Calculated properties

[r2SCAN+rVV10 shifted to the HSE06 gap] C12H22B12Cl12N4 [P-1]: refractive index at 589 nm (at 5° from c) = 1.70, refractive index at 589 nm (at 34° from b) = 1.77, refractive index at 589 nm (at 18° from a) = 1.78
[r2SCAN shifted to the HSE06 gap] Al5P3Se3 [Pmm2]: refractive index at 589 nm (along a) = 2.65, refractive index at 589 nm (along b) = 2.68, refractive index at 589 nm (along c) = 2.68
[r2SCAN+rVV10 shifted to the HSE06 gap] C18H14BrNO [P21]: refractive index at 589 nm (at 31° from c) = 2.02, refractive index at 589 nm (along b) = 2.02, refractive index at 589 nm (at 23° from a) = 2.73
[r2SCAN shifted to the HSE06 gap] Na2RhF5 [Cmcm]: refractive index at 589 nm (along a) = 1.78, refractive index at 589 nm (along b) = 1.48, refractive index at 589 nm (along c) = 1.51
[r2SCAN shifted to the HSE06 gap] Tl2Cu2ZrSe4 [C2/m]: refractive index at 589 nm (nearly perpendicular to the ab plane) = 3.76, refractive index at 589 nm (along b) = 4.06, refractive index at 589 nm (at 8° from a) = 5.60
[r2SCAN+rVV10 shifted to the HSE06 gap] ScThI6 [P-31m]: refractive index at 589 nm (across c) = 2.25, refractive index at 589 nm (along c) = 3.74
[r2SCAN shifted to the HSE06 gap] Li2HfSe3 [C2/m]: refractive index at 589 nm (perpendicular to the ab plane) = 2.81, refractive index at 589 nm (along b) = 3.09, refractive index at 589 nm (along a) = 3.09
[r2SCAN shifted to the HSE06 gap + spin-orbit coupling] AgIn2SbTe2 [Cmc21]: refractive index at 589 nm (along a) = 3.80, refractive index at 589 nm (along b) = 3.05, refractive index at 589 nm (along c) = 3.40
[r2SCAN+U shifted to the HSE06 gap] CuMoSbO6 [P42nm]: refractive index at 589 nm (across c) = 2.84, refractive index at 589 nm (along c) = 2.63
[r2SCAN+rVV10 shifted to the HSE06 gap] Li(NH3)At [P21]: refractive index at 589 nm (along b) = 1.81, refractive index at 589 nm (perpendicular to the ab plane) = 1.84, refractive index at 589 nm (along a) = 1.87
[r2SCAN+rVV10 shifted to the HSE06 gap] RbMnAuTe2 [Cmme]: refractive index at 589 nm (along a) = 2.85, refractive index at 589 nm (along b) = 2.72, refractive index at 589 nm (along c) = 2.83
[r2SCAN+rVV10 shifted to the HSE06 gap] RbAgGa2Cl8 [P-3]: refractive index at 589 nm (across c) = 1.77, refractive index at 589 nm (along c) = 1.76
[r2SCAN shifted to the HSE06 gap] Ba3B6O11F2 [P21]: refractive index at 589 nm (at 25° from c) = 1.63, refractive index at 589 nm (along b) = 1.67, refractive index at 589 nm (at 37° from a) = 1.67
[r2SCAN shifted to the HSE06 gap] PbPdIrO6 [P-31c]: refractive index at 589 nm (across c) = 3.36, refractive index at 589 nm (along c) = 1.52
[r2SCAN shifted to the HSE06 gap] K3Ho(PO4)2 [P21/m]: refractive index at 589 nm (at 20° from a) = 1.65, refractive index at 589 nm (along b) = 1.65, refractive index at 589 nm (at 21° from c) = 1.66
[r2SCAN+U shifted to the HSE06 gap] Ba2NiMnClF7 [P21/m]: refractive index at 589 nm (nearly perpendicular to the bc plane) = 1.59, refractive index at 589 nm (along b) = 1.61, refractive index at 589 nm (at 5° from c) = 1.65
[r2SCAN+rVV10 shifted to the HSE06 gap] AlSbO3 [R-3]: refractive index at 589 nm (across c) = 2.00, refractive index at 589 nm (along c) = 1.88
[r2SCAN+U shifted to the HSE06 gap] CaMg14TiO16 [Pmmm]: refractive index at 589 nm (along a) = 1.80, refractive index at 589 nm (along b) = 1.78, refractive index at 589 nm (along c) = 1.81
[r2SCAN+U shifted to the HSE06 gap] NaCoCrF6 [P-31c]: refractive index at 589 nm (across c) = 1.52, refractive index at 589 nm (along c) = 1.47
[r2SCAN+rVV10 shifted to the HSE06 gap] Rb2Dy2US6 [C2/m]: refractive index at 589 nm (perpendicular to the ab plane) = 2.01, refractive index at 589 nm (at 6° from a) = 2.18, refractive index at 589 nm (nearly perpendicular to the ac plane) = 2.18
[r2SCAN+rVV10 shifted to the HSE06 gap] LiPuSn2Se4 [P2/m]: refractive index at 589 nm (at 39° from a) = 3.36, refractive index at 589 nm (along b) = 3.49, refractive index at 589 nm (at 21° from c) = 3.65
[r2SCAN+rVV10 shifted to the HSE06 gap] AsTeS3 [P21/c]: refractive index at 589 nm (along b) = 3.07, refractive index at 589 nm (at 27° from c) = 3.24, refractive index at 589 nm (at 29° from a) = 5.30
[r2SCAN shifted to the HSE06 gap] Sr2ScReO6 [P21/c]: refractive index at 589 nm (at 35° from c) = 0.53, refractive index at 589 nm (at 36° from a) = 1.44, refractive index at 589 nm (at 45° from b) = 2.58
[r2SCAN+rVV10 shifted to the HSE06 gap] C18H14BrN3O2S [P-1]: refractive index at 589 nm (at 49° from b) = 1.53, refractive index at 589 nm (at 42° from a) = 2.00, refractive index at 589 nm (at 20° from c) = 2.42
[r2SCAN+rVV10 shifted to the HSE06 gap] Cd2I3Br [Pmm2]: refractive index at 589 nm (along a) = 2.09, refractive index at 589 nm (along b) = 2.14, refractive index at 589 nm (along c) = 2.15
[r2SCAN shifted to the HSE06 gap] Ba3Sc2O5Te [P4/mmm]: refractive index at 589 nm (across c) = 2.27, refractive index at 589 nm (along c) = 2.33
[r2SCAN+rVV10 shifted to the HSE06 gap] C16H9ClF3N3O2 [Pc]: refractive index at 589 nm (nearly perpendicular to the bc plane) = 1.74, refractive index at 589 nm (along b) = 1.81, refractive index at 589 nm (at 9° from c) = 1.92
[r2SCAN shifted to the HSE06 gap] AgCuAsO4 [I-4]: refractive index at 589 nm (across c) = 2.33, refractive index at 589 nm (along c) = 2.00
[r2SCAN shifted to the HSE06 gap] CaCO3 [P21]: refractive index at 589 nm (at 46° from a) = 1.53, refractive index at 589 nm (along b) = 1.71, refractive index at 589 nm (at 29° from c) = 1.71; vs measured: CaCO3 (calcite, R-3c): refractive index = 1.658 (at 580 nm, in the basal plane)
[r2SCAN shifted to the HSE06 gap] KPb2F5 [Cmcm]: refractive index at 589 nm (along a) = 1.62, refractive index at 589 nm (along b) = 1.61, refractive index at 589 nm (along c) = 1.61
[r2SCAN shifted to the HSE06 gap] PbC4N6 [Pnma]: refractive index at 589 nm (along a) = 2.36, refractive index at 589 nm (along b) = 1.70, refractive index at 589 nm (along c) = 1.93
[r2SCAN+rVV10 shifted to the HSE06 gap] SrP4 [P21/c]: refractive index at 589 nm (at 24° from a) = 2.78, refractive index at 589 nm (at 16° from c) = 3.41, refractive index at 589 nm (along b) = 3.58